Computed values

- wolframite-type InVO4 [P2/c], Fe substituting for In, 1 in 4: r²SCAN+rVV10 substitution energy 0.80 eV
- Tl5F3Br2 [#12], F-site O (O_{F}) (4-fold site), 1 out of 9: SevenNet-0 (machine-learned potential) (remark: doubtful: it relaxed to a cell whose proportions differ from the given one's by over 8%) substitution energy 2.36 eV